DFT results

We ran DFT-PBE on Pt3PdSi4 (Pm) (-2.4% (001) biaxial strain) and found that its volume per atom is 15 Å³ per atom.
When ordered Zr0.5Ti0.5Ge (Amm2) (+2% (001) biaxial strain) is calculated with PET-MAD-S 1.6 (machine-learned potential), the strain energy is 9.589 meV per atom and the ⟨σ∥⟩ (tension positive) is 4.174 GPa.
When SrMnCoAs2 (I-4m2) (-1.6% (001) biaxial strain) is calculated with DFT-PBEsol, the volume per atom is 18 Å³ per atom.
When Mn3Co3Ge2 (Amm2) is calculated with DFT-PBE (remark: doubtful), the magnetic moment per atom is 1.0 μB/atom.